1. Co monomer on Al(111) with a quarter of the first-layer atoms replaced by Pd: transition-state theory on RPBE with r2SCAN+rVV10's prefactor (remark: not checked against measurements; the adatom is metastable, as it's lower once it enters or rearranges the surface; functionals disagree on its spin; the added element's arrangement is assumed) k_ex per path, adatom ↔ surface atom (T = 25 °C) 2500 s⁻¹, k_ex per path, adatom ↔ surface atom (T = 100 °C) 190000 s⁻¹, k_ex per path, adatom ↔ surface atom (T = 250 °C) 2.7e+07 s⁻¹, k_ex per path, adatom ↔ surface atom (T = 400 °C) 4.3e+08 s⁻¹
2. unsupported (001) slab of rutile TiO2 (space group P42/mnm) containing 10 cation layers, 2×2 cell, with 8 HF taken up on each face per 84 Å² cell: r2SCAN+rVV10 (remark: not checked against measurements; sensitive to the arrangement of H; the k-mesh can miss a band edge) surface ionization potential on the side where the vacuum level lies higher 7.75 eV, lower of the two faces' vacuum levels minus the valence band edge energy 7.73 eV, electron affinity of the surface with the higher vacuum level 5.33 eV, EA (lower-vacuum-level face) 5.31 eV, calculated energy band gap (counting any surface states) 2.42 eV
3. amorphous Ga-Zn oxide (Ga:Zn = 5:1), O atom (neighbours Ga at 1.84 Å (which has 4 O), Ga at 1.87 Å (4 O), Ga at 1.88 Å (5 O); 1.93 Å from the defect) at an O vacancy (charge +2; the missing O was bonded to 3 Ga; nearest metals Ga at 2.0 Å, Ga at 2.1 Å, Ga at 2.7 Å, Ga at 2.9 Å and Ga at 3.3 Å): r2SCAN with half a core hole (remark: such values missed their lab check; a learned potential made the glass; includes a lasting rearrangement of the glass) O K-edge onset energy relative to that of the same atom in the defect-free cell 0.53 eV, ΔE_centroid (O K-edge XAS, relative to the same atom without the defect) 0.14 eV
4. Sr/Ta co-substituted Pca2₁ Hf0.5Zr0.5O2 (Sr on 3.12% of cation sites, Ta on 6.25% of cation sites), stress-free, one quasi-random Zr15Hf14Ta2SrO64 cell, single domain, axis 1 the long one and 3 along the polarization as counted from fluorite: HSE06 (remark: not checked against measurements) C11 343 GPa, C22 398 GPa, C33 388 GPa, C23 129 GPa, C13 98 GPa, C12 133 GPa
5. amorphous In-Zn oxide (In:Zn = 2:1), O atom (bonded to 4 In; 3.98 Å from the defect) at two interstitial H from a split H2 (charge 0; as one H on metal and a hydroxyl; the metals nearest to either H are Zn at 1.8 Å, In at 2.0 Å, Zn at 2.5 Å, In at 2.6 Å and In at 2.6 Å): r²SCAN (remark: not checked against measurements; a learned potential made the glass; with the core hole its sign may differ) initial-state ΔBE(O 1s) vs. the O mean in the defect-free film -0.21 eV, ΔE_B(O 1s, initial state) with respect to the same site in the defect-free cell -0.03 eV
6. wurtzite AlN in P63mc, Ca on Al's site next to Zr on Al's site, in its lowest form at each charge: HSE06 (remark: not checked against measurements) hydrostatic strain-induced shift in formation energy for charge state q = +1 at ΔV/V = -1.5%, with E_F at the valence band maximum 401 meV, hydrostatic strain-induced shift in formation energy for charge state q = +1 at ΔV/V = +1.5%, with E_F at the valence band maximum -392 meV, formation energy at -2% (001) biaxial strain relative to the unstrained crystal, charge state +1, Fermi level at the valence band maximum 814 meV, formation energy at +2% (001) biaxial strain relative to the unstrained crystal, charge state +1, Fermi level at the valence band maximum -844 meV, E_form(ε = -1%) − E_form(ε = 0), uniaxial σ ∥ [100], q = +1, E_F = E_V, lowest-energy orientation 128 meV, E_form(ε = +1%) − E_form(ε = 0), uniaxial σ ∥ [100], q = +1, E_F = E_V, lowest-energy orientation -170 meV
7. amorphous In-Ga oxide (In:Ga = 3:1), O atom (neighbours Ga at 1.85 Å (which has 4 O), In at 2.16 Å (5 O), In at 2.24 Å (3 O); 3.08 Å from the defect) at an O vacancy (charge 0; the missing O was bonded to 3 In; nearest metals In at 1.6 Å, In at 2.2 Å, In at 2.6 Å, In at 2.8 Å and Ga at 3.0 Å): r2SCAN ΔSCF (remark: not checked against measurements; a learned potential made the glass) core-electron binding energy shift ΔCEBE of O 1s from the O mean in the defect-free film 0.19 eV
8. AlH(CH3)2* on Al/Ir-terminated IrAl(110) precovered with 7.8 Cl*/nm², 1.02 nm² cell: rev-vdW-DF2 (remark: this method missed its lab check on clean surfaces; an adsorbed state may be short-lived; it may split as it lands; a bond is so stretched that an adsorbate may be little more than its pieces; it binds differently on the clean surface) weakening of adsorption relative to the clean surface (positive if weaker) 1.19 eV
9. silicon (110) passivated with hydrogen except at the sites involved, reaction Ge2H5* + H* → GeH2* + GeH4(g) (elimination from an adsorbed fragment; the group's GeH3 leaves with the other site's H, and its Ge atom bonds to that site) at two bonded surface atoms (Si-Ge2H5 and Si-H), 1.25 nm² cell: r2SCAN+rVV10 (remark: the saddle covers only part of the step) TS bond length of the new Ge-H bond 1.61 angstrom, TS bond length of the new Ge-Si bond 3.18 angstrom, Ge-Ge distance at the transition state (a bond that the reaction breaks) 3.59 Å, TS bond length of the scissile Si-H bond 1.89 angstrom
10. clean RuAl(110) surface, ordered monolayer of the phosphonic acid C11H25O4P (R-PO(OH)2 → RPO3H* + ½ H2, R = 11-hydroxyundecyl), 3.99 molecules per nm², 1 per cell: r2SCAN+rVV10 on rev-vdW-DF2 geometries (remark: this kind of calculation missed its lab check; r2SCAN+rVV10's magnetism here may be an artefact; such changes were mostly too negative) work function change upon coating -0.83 eV
11. amorphous indium gallium oxide with an atomic In:Ga ratio of 1:5, O atom (of a hydroxyl; neighbours Ga at 1.88 Å (which has 5 O), Ga at 1.88 Å (4 O); H at 0.971 Å; 0.97 Å from the defect) at interstitial H (charge +1; as a hydroxyl; nearest metals Ga at 2.4 Å, Ga at 2.5 Å, Ga at 2.7 Å, Ga at 2.7 Å and In at 3.5 Å): r²SCAN (remark: such values missed their lab check; a learned potential made the glass; includes a lasting rearrangement of the glass) oxygen-17 quadrupolar coupling C_Q 7.26 MHz, quadrupole asymmetry parameter η 0.73
12. HfO2/SiO2 on Si(001), O atom (bonded to 2 Si at 1.65 to 1.66 Å with an angle of 145°; 1.7 Å from the defect's centre; 0.1 Å into the Si from the Si/SiO2 interface at the channel's upper face) at a Si dangling bond (backed by two Si and one O) (charge 0; spin moment 1 μB; 0.6 Å into the Si from the Si/SiO2 interface at the channel's upper face) in a stack: PBEsol ΔSCF on HSE06 geometries (remark: atoms' shifts narrowly missed their lab check; one small model of the interface; includes this model's interface dipole) initial-state ΔE_B of O 1s relative to the mean line in amorphous SiO2 on the channel's upper surface without the defect 0.08 eV, final-state (screening) part of the O 1s shift relative to the mean line inside the amorphous SiO2 on the channel's upper face without the defect -1.19 eV
13. amorphous In-Zn oxide (In:Zn = 1:1), O atom (bonded to 2 In and 2 Zn; 2.39 Å from the defect) at an O vacancy with one H 4.2 Å away (charge +1; as H on metal; the missing O was bonded to 3 In and 1 Zn; the metals nearest to the vacant site are In at 2.0 Å, In at 2.3 Å, In at 2.5 Å, Zn at 2.6 Å and Zn at 2.6 Å): r²SCAN (remark: not checked against measurements; a learned potential made the glass; without the cell's charged background, about 0.2 eV higher per unit of positive charge; with the core hole its sign may differ) initial-state ΔBE(O 1s) vs. the O mean in the defect-free film 0.37 eV, ΔE_B(O 1s, initial state) with respect to the same site in the defect-free cell 0.20 eV
14. VN/o-ZrO2/VN stack in short circuit ((001)-oriented Pca2_1 film, V-terminated (111) electrodes), 8 cation planes thick, rock-salt VN strained to fit the film, abrupt single-domain model, polarization counted from cubic fluorite: PBEsol with a finer k-mesh on r2SCAN+rVV10 geometries (remark: the same calculation in r2SCAN+rVV10 missed its lab check; the electrode is strained by up to 5.0%; includes any change in the interface's bonding) n-type SBH difference between polarization states (away from minus toward the electrode) -0.37 eV
15. amorphous indium gallium oxide with an atomic In:Ga ratio of 1:1, O atom (bonded to 3 Ga at 1.85 to 1.95 Å), defect-free, quenched sample 5: r²SCAN (remark: such values missed their lab check; a learned potential made the glass) oxygen-17 quadrupolar coupling C_Q 5.23 MHz, quadrupole asymmetry parameter η 0.58
16. the reaction Ir(acac)(CO)2(g) + 27/4 O2(g) → Ir(s) + 7 CO2(g) + 7/2 H2O(g), acac: acetylacetonate: CCSD(T) with measured sublimation enthalpies heat of reaction at 298 K (ΔH) -30.07 eV
17. reaction FeCl2(CO)2(g) + e⁻ → FeCl(CO)2⁻(g) + Cl(g): CCSD(T)//ωB97X-D3(BJ) (remark: not checked against measurements; a large triples correction) thermodynamic threshold (T = 0 K) 1.28 eV
18. Al3Ni in #62, rearranged defect that replaces one Al with O: PBEsol + defect scattering theory (remark: not checked against measurements) direction-averaged residual resistivity per atomic percent in the dilute limit 47.5 μΩ cm per at.%
19. 2-atom Ru nucleus on F-covered α-Al2O3(0001) with an areal density of 15.3 bridging F atoms per nm², lowest flat-lying form: r2SCAN+rVV10 minimum intra-cluster Ru-Ru bond length 2.09 angstrom, nearest-neighbor distance to a surface F atom 3.07 angstrom, Q_Bader of the cluster 0.08 e, cluster net spin magnetic moment from Hirshfeld analysis 4.0 μ_B, E_adh (vs. isolated cluster at its as-adsorbed geometry, positive if bound) 0.27 eV
20. amorphous indium gallium zinc oxide with an atomic ratio of In:Ga:Zn = 1:2:1, Zn atom (bonded to 4 O at 1.94 to 2.06 Å), defect-free, quenched sample 7: HSE06 on r2SCAN geometries (remark: such values missed their lab check; a learned potential made the glass) ⁶⁷Zn quadrupolar coupling constant C_Q 17.9 MHz
21. amorphous In-Ga-Zn oxide (In:Ga:Zn = 2:3:1), In atom (bonded to 4 O and 1 H; to 4 O without the defect; 1.82 Å from the defect) at an O vacancy holding one H (charge -1; as H on metal; the missing O was bonded to 3 In; nearest metals In at 1.8 Å, In at 2.3 Å, In at 2.5 Å, Zn at 2.9 Å and Ga at 3.0 Å): LAK on r2SCAN geometries (remark: such values missed their lab check, which had only other elements; a learned potential made the glass; metals trap two of the electrons, and in HSE06 such forms are almost never as stable as charge +1; the sign means little, as η is near 1) ¹¹⁵In quadrupole coupling C_Q (eQV_zz/h) 228 MHz
22. layered hexagonal (held flat) GaN with Zn on 8.33% of the cation sites and Si on 8.33% of the cation sites, clamped to the wurtzite phase's (0001) plane at -2% biaxial strain, one quasi-random Ga40Zn4Si4N48 cell: HSE06 on r2SCAN+rVV10 geometries (remark: this method missed its lab check) calculated energy band gap (counting any defect levels) 2.90 eV
23. Si-H bond of Si(OSiH3)3-H, a model cluster for native silicon oxide, oxidized by aqueous Cl2, 3 further explicit waters, etchant at 1 mol/L, one-step oxidation: PBE0-D3(BJ)/SMD//B3LYP-D4 (remark: this method missed its lab check; the change with temperature is unreliable) base-10 logarithm of the per-bond Eyring rate in s⁻¹ at 80 °C and an etchant concentration of 1 mol L⁻¹ 2.0
24. dimolybdenum carbide in #60, ζ-Fe2N-type structure, axes a < c < b, in tension along [010], other stresses relaxed: r²SCAN volume strain ε_V in tension at ε = 1% 0.5 %, volume strain ε_V in tension at ε = 2.5% 1.1 %, volume strain ε_V in tension at ε = 5% 2.3 %, volume strain ε_V in tension at ε = 7.5% 3.5 %, volume strain ε_V in tension at ε = 10% 4.7 %